| crystal | system | theory | result |
|---|---|---|---|
| antipolar orthorhombic Pbca Hf0.5Zr0.5O2 | in-plane lattice fixed to the polar phase's (001) plane at +2% biaxial strain, most stable orientation of this phase, one Hf16Zr16O64 special quasirandom structure | r²SCAN+rVV10 | mean Bader charge on Hf atoms 2.73 e; mean Bader charge on Zr atoms 2.69 e; mean Bader charge on O atoms -1.36 e |
| monoclinic P21/c HfO2 | polar-phase (011) in-plane lattice, ε∥ = +3%, this phase in its lowest-energy epitaxial orientation | r²SCAN+rVV10 | mean Bader charge on Hf atoms 2.72 e; mean Bader charge on O atoms -1.36 e |